Simulation summary

DFT (PBEsol) run on tungsten cluster (n = 5) on a bare RuAl(110) substrate, lowest-energy 3D or upright configuration finished: d_min(W-W) in the cluster = 2.49 angstrom, d_min to surface Ru = 2.48 angstrom, Bader net charge on the supported cluster (positive = electron-deficient) = 0.13 e, net spin magnetization of the cluster by Hirshfeld partitioning = 0.0 Bohr magnetons, adhesion energy relative to the free cluster frozen in its supported geometry (positive = bound) = 17.62 eV